crystal & symmetry & case & theory & formation energy from the elements [eV atom⁻¹] \\
\hline
MgSc2Br6 & C2/m, monoclinic & isolated sheet, 1 layer thick & r²SCAN+D3(BJ) & -1.86 \\